DFT results

* monoclinic W₄Mo₃ (C2/m): EAM (force field) (remark: without LO-TO splitting) highest Γ-point phonon frequency 266 1/cm